First-principles data

According to rev-vdW-DF2, the bond-breaking step HCOOH* → HCOO* + hydrogen adatom on ruthenium (0001) with a preadsorbed CO density of 5.9 nm⁻² (A = 1.02 nm²) (remark: this method missed its lab check on clean surfaces' barriers; any barrier to entering the layer is left out) has a transition-state energy referenced to the vapor-phase reactant of -0.59 eV.